Computed values

Q: What does r2SCAN-D4//ωB97X-D3(BJ) give for the gas-phase ion-pair formation e⁻ + ZrCl(OEt) → ZrCl⁺ + OEt⁻ + e⁻ (remark: not checked against measurements; a ground state's spin is unsure)?
A: The 0 K thermochemical threshold energy is 10.15 eV.

Q: What does r²SCAN give for an In atom (bonded to 5 O; 2.74 Å from the defect) at interstitial H (charge -1; as a hydroxyl; nearest metals Zn at 2.4 Å, Zn at 2.6 Å, Zn at 2.6 Å, Ga at 2.7 Å and In at 2.7 Å) in a-InGaZnO (In:Ga:Zn = 1:1:4) (remark: such values missed their lab check, which had only other elements; a learned potential made the glass; the structure isn't a minimum in HSE06; it may ionize in a larger cell; metals trap two of the electrons, and in HSE06 such forms are almost never as stable as charge +1)?
A: The ¹¹⁵In C_Q is -143 MHz and the asymmetry ηQ of the quadrupole coupling tensor is 0.53.

Task: estimate the ωB97M-V//ωB97X-D3(BJ) result for the insertion channel of the gas-phase SiCl2 + SiH2I2 reaction leading to SiH2ISiCl2I.
Answer: Eckart tunneling coefficient of the highest-lying transition state at 100 °C 1, Eckart tunneling coefficient of the highest-lying transition state at 200 °C 1, Eckart tunneling coefficient of the highest-lying transition state at 300 °C 1 and Eckart tunneling coefficient of the highest-lying transition state at 400 °C 1

Q: What does HSE06 give for the +2 charge state of a peroxide created by self-trapping of holes in a-Ga-Zn-O (Ga-to-Zn ratio of 5 to 1) (on atoms at most a few Å from an O site at the VB maximum, starting bond distances to Ga/Ga/Zn = 1.88/1.91/1.92 Å) (remark: a learned potential made the glass; not checked against measurements, and a related check on crystals missed; a single hole may be bound too weakly; one site in one model)?
A: The correlation energy U is -0.78 eV.

Q: What does LAK on r2SCAN geometries give for a Zn atom (bonded to 4 O; 3.99 Å from the defect) at an O vacancy (charge 0; the missing O was bonded to 4 Zn; nearest metals Zn at 1.5 Å, Zn at 1.5 Å, Zn at 1.8 Å, Ga at 2.9 Å and Zn at 3.0 Å) in amorphous Ga-Zn oxide (Ga:Zn = 1:2) (remark: such values missed their lab check; a learned potential made the glass)?
A: The ⁶⁷Zn quadrupole coupling C_Q (eQV_zz/h) is -15.2 MHz.

Q: What does LAK on r2SCAN geometries give for Te-doped GaAs (F-43m, 8.1×10²⁰ cm⁻³, 3.7% of As sites substituted) (neutral dopants in a periodic supercell, undoped r2SCAN lattice parameters, without SOC) (remark: the same calculation in HSE06 missed its lab check; the sampled k-points may miss some valleys)?
A: The increase in the optical gap ΔEg,opt (undoped host, equal electron density in jellium) is 0.651 eV, the optical effective mass for the same electron doping modelled by a uniform neutralising background instead of dopants is 0.217 m_e and the unscreened plasma energy Ep of the undoped host with an equal conduction-electron density on a uniform positive background is 2.27 eV.

Q: What does HSE06 on r2SCAN geometries give for interstitial H (charge 0; as H on metal; nearest metals In at 2.0 Å, Ga at 2.1 Å, Ga at 2.7 Å, Ga at 2.7 Å and In at 2.8 Å) in amorphous InGaZnO4 (cooled at 3 K/ps) (remark: not checked against measurements; a learned potential made the glass; the structure isn't a minimum in HSE06; this form is never the stable one in HSE06)?
A: The standard deviation of the complete electron paramagnetic resonance line shape from hyperfine coupling to indium, gallium and hydrogen nuclei is 30.2 mT, the rms width of the whole ESR spectrum from In, Ga and H hyperfine coupling with the dominant nucleus omitted is 20.9 mT and the unpaired-spin participation ratio relative to the cell size (about 170 atoms) is 0.028.

Task: estimate the LC-ωPBE + transition-state theory with a kT/h prefactor result for a Si₂Ge≡Si• centre near the interface of SiO2 on Si0.5Ge0.5(001) pseudomorphically strained to Si (0.8 Å into the Si0.5Ge0.5 from interface 2, total charge 0, reaction: Si• + H2 → Si-H + H) (remark: one path at one site in one model; the released atom ends up bonded, not free; the same calculation in HSE06 missed its lab check).
Answer: lg(kf/s⁻¹), ZPE-corrected, at 125 °C 0.1 and lg(kf/s⁻¹), ZPE-corrected, at 400 °C 5.5